When one N2 molecule on free-standing monolayer 1H-MoS2 with one Mo vacancy (in the physisorbed state) is calculated with r2SCAN+rVV10, the distance of its centre of mass from the sheet's mid-plane is 4.83 Å, the lateral distance of its centre of mass from the defect's centre is 0.18 Å, the acute angle between the molecule's axis and the sheet's normal is 84 degrees, the Bader charge of the molecule is -0.01 e, the shortest distance from the molecule's N to the sheet's S is 3.60 Å and the N-N bond length in the molecule is 1.099 Å.
We ran r2SCAN+rVV10 on one H2 molecule on free-standing monolayer h-BN with a four-atom hole (one N and its three neighbours) whose 6 rim atoms each carry one H (TS geometry for crossing the membrane) and found that its distance of its centre of mass from the sheet's mid-plane is 0.00 Å, its lateral distance of its centre of mass from the defect's centre is 0.15 Å, its acute angle between the molecule's axis and the sheet's normal is 51 degrees, its Bader charge of the molecule is 0.00 e, its shortest distance from the molecule's H to the sheet's H is 1.72 Å and its H-H bond length in the molecule is 0.737 Å.
We ran r2SCAN+rVV10 on a single CO₂ molecule on pristine free-standing 2D SiO₂ (hexagonal bilayer) (in its well within the opening) and found that its distance of its centre of mass from the sheet's mid-plane is 2.51 Å, its acute angle between the molecule's axis and the sheet's normal is 0 degrees, its Bader charge of the molecule is -0.04 e, its shortest distance from the molecule's C to the sheet's O is 2.69 Å, its longest C-O bond length in the molecule is 1.180 Å and its widening of the opening (mean in-plane move of the nearest atoms away from the guest) is 0.02 Å.
We ran r2SCAN+rVV10 on one H2 molecule on free-standing graphene with a divacancy whose 4 rim atoms are replaced by O (TS geometry for crossing the membrane) and found that its distance of its centre of mass from the sheet's mid-plane is 0.00 Å, its lateral distance of its centre of mass from the defect's centre is 0.00 Å, its acute angle between the molecule's axis and the sheet's normal is 9 degrees, its Bader charge of the molecule is 0.03 e, its shortest distance from the molecule's H to the sheet's O is 2.02 Å and its H-H bond length in the molecule is 0.719 Å.
When one HF molecule on free-standing monolayer 1H-WS2 with two S vacancies, one in each face and as close as they can be (dissociated and chemisorbed) is calculated with r2SCAN+rVV10 (remark: one such state, which may not be the lowest), the distance of its centre of mass from the sheet's mid-plane is 1.20 Å, the lateral distance of its centre of mass from the defect's centre is 0.02 Å, the Bader charge of the molecule's atoms together is -1.10 e, the shortest distance from the molecule's H to the sheet's W is 1.85 Å, the shortest distance from the molecule's F to the sheet's W is 2.18 Å and the F-H distance between the molecule's formerly bonded atoms is 2.284 Å.